DFT results

| Crystal | Symmetry | System | Functional | Calculated lowest direct bandgap [eV] | measured |
|---|---|---|---|---|---|
| argyrodite Ag8GeS6 | - | using the r²SCAN-relaxed structure | DD-RSH-CAM with spin-orbit coupling | 1.75 | band gap 1.4 eV (single crystal) |
| Tl-2212 (Tl2Ba2CaCu2O8) | - | - | HSE | 1.80 | - |
| 1T-HfTe2 | P-3m1 | - | r²SCAN0 | 1.93 | - |
| RbClO3 | R3m | - | r²SCAN0 | 8.16 | - |